DFT results

NpF3 [P63/mmc] | r²SCAN+U | absolute local spin moment on Np including SOC 3.40 Bohr magnetons | spin contribution to the total magnetic moment with SOC 3.88 μB per formula unit